Calculated properties

| compound | symmetry | system | functional | density of states within about 0.2 eV of the Fermi energy [states/eV per atom] |
|---|---|---|---|---|
| RhAuPb4 | I422 | +2% biaxial strain in the (001) plane | SCAN | 0.566 |